DFT results

According to PBEsol, YAuSi(001) (Pnma) (7.7 Å film) has a surface energy per unit area of 1.7 J/m². According to PET-OMAD-S+D3(BJ) (machine-learned potential), a 2D form of 2H-tungsten(IV) sulfide (P63/mmc) (3 layers) has a cleaving energy of 1.0 J/m². At the HSE12 level, HgSnBi2(11-20) (R-3m) (8.8 Å film) shows a calculated VBM–CBM gap of 0.0 eV. According to r2SCAN, Ag5Cu(010) (Cm) (4.2 Å film) has a surface energy per unit area of 1.1 J/m². According to HSEsol, Ta substituting for Hf in Hf2ZrIr9 (P4/mmm) (1 in 4) has a density of states N(E) averaged over approximately EF ± 0.4 eV of 0.438 states/eV per atom. At the PBEsol level, Li2SnO3 (lithium metastannate) (Cmc21) shows a volume per atom of 12 Å³/atom. At the r2SCAN level, Mg2SeTe(11-20) (P3m1) (11.0 Å film) shows an ionization energy of 6.1 eV. According to MACE-MPA-0 (machine-learned potential), Sc3Co2Zn (P4/mmm) has a formation energy per atom of -0.4 eV/atom. At the PBEsol level, the (11-20) surface of IrCo2Ag (R-3m) (6.6 Å film) shows a net magnetic moment μ of 0.9 Bohr magnetons per atom. At the HSE06 level, CaIrO4(010) (P21/c) (7.7 Å film) (remark: doubtful: this k-mesh is coarse for a metal) shows an ionization energy of 5.7 eV. At the WC level, Ba4SiCl4(110) (C2/m) (13.2 Å film) (remark: doubtful: it includes the strain energy of another functional's geometry) shows a surface energy per unit area of 0.4 J/m². According to r2SCAN, a (110) surface slab of TiMnIrZn (about 8 Å thick, with Hf for the outermost Ti) has a work function φ of 4.5 eV. According to r2SCAN+D3(BJ), SrBi2TiO6 (R3) has a static dielectric constant κ of 35. According to PBEsol, a neutral Au-on-Cu antisite (next to 1 Au, 1 In and 6 Sn) in Au2Cu3InSn6 (R-3) (24-atom cell, from the pure elements) has a ΔEf of -0.2 eV. According to PBEsol, Ti2W(110) (I4/mmm) (11.3 Å film) has a calculated VBM–CBM gap of 0.0 eV. According to PBEsol, Ba2InGa3O8 (R-3m) has a formation energy per atom of -2.0 eV/atom. At the r2SCAN level, Mn_Cu (next to 8 Al and 4 Cu) in AgCu2Al4 (I4mm) (1 in 10) shows a lattice parameter a of 2.782 Å, a unit-cell parameter c of 26.60 Å, an average of the 12 shortest interatomic distances from the doping site of 2.682 Å and an atomic volume change ΔΩ/Ω0 of 0.265 %. According to PET-OMat-S+D3(BJ) (machine-learned potential), Cd_Bi (site 2 of 2) in Bi2O2ClBr (P4mm) (1 in 8) has a substitution energy E_sub of 1.2 eV. According to r2SCAN, a 2D form of PtTeCl2 has an E_vac − E_CBM of 5.3 eV. According to PBEsol, Zn_In^× (site 1 of 3) in MgLa2Zn3In4 (P-4m2) (30-atom cell, from the pure elements) has a ΔEf of 0.2 eV. At the r2SCAN level, Cd7STe6 (R3m) shows a lattice parameter a of 4.570 Å and a unit-cell parameter c of 78.37 Å. According to MGGAC, Ta_Ga in hexagonal gallium monosulfide (1 in 16) has a net spin magnetisation per cell of 2.016 Bohr magnetons and a largest on-site spin moment of 1.141 Bohr magnetons. At the GAM level, Ti3NbRu4 (P4/mmm) (remark: doubtful: it includes the strain energy of another functional's geometry) shows a formation energy per atom of -0.6 eV/atom. According to r2SCAN, ScSeS (P-1) has a volume per atom of 21 Å³/atom.